{"formula": "Ba2HfO2S2", "sg": "I4/mmm", "xc": "r²SCAN", "in-plane electron effective mass m*ab [m₀]": 0.92, "electron effective mass along [001] [m₀]": 0.55}
{"formula": "C3Cr4Ge3Y2", "sg": "C2/c, no. 15", "xc": "r²SCAN", "density of states at the Fermi energy [per eV per atom]": 0.19}
{"formula": "CaMgZn", "sg": "P21/c", "xc": "r²SCAN", "magnitude of CQ(Mg) [MHz]": 5.09, "max. NQR freq. (Mg) [MHz]": 1.36, "Vzz(Zn) [×10²¹ V/m²]": -1.71, "electric field gradient asymmetry η at the zinc nucleus": 0.97, "magnitude of CQ(Zn) [MHz]": 5.04, "max. NQR freq. (Zn) [MHz]": 1.34}
{"formula": "Mg3Hf2NbN6", "sg": "C2/m", "xc": "r²SCAN", "incompressibility [GPa]": 205}
{"formula": "La2Ni3PdSb4", "sg": "P-4m2, no. 115", "xc": "r²SCAN", "D_calc [g/cm³]": 8.33}
{"formula": "CaCuAgGa2", "sg": "I-4m2", "xc": "r²SCAN", "Ca-3d N(EF) per eV per Ca atom": 0.47, "Cu-3d N(EF) per eV per Cu atom": 0.13, "Ag-4d N(EF) per eV per Ag atom": 0.083, "Ga-4s N(EF) per eV per Ga atom": 0.057, "Ga-4p N(EF) per eV per Ga atom": 0.63}
{"formula": "pyrochlore O7Sn2Tb2", "xc": "r²SCAN", "remark": "4f levels left out", "dE_g/dP [meV/GPa]": 38.4, "calculated ∂Eg/∂(ln V) [eV]": -7.28, "calculated aV (lowest direct gap) [eV]": -7.28, "bulk modulus (K) [GPa]": 189}
{"formula": "Al2CNiZr3", "sg": "Fd-3m, no. 227", "xc": "r²SCAN", "bare Drude plasma energy [eV]": 1.34, "lowest-energy plasmon [eV]": 17.38, "negative of the ratio of the real to the imaginary part of the permittivity at 633 nm": 0.11, "absorptance averaged over the solar spectrum in the opaque limit [%]": 45, "T_vis of a 10 nm film [%]": 25, "average imaginary part of the interband relative permittivity (800–2500 nm)": 38}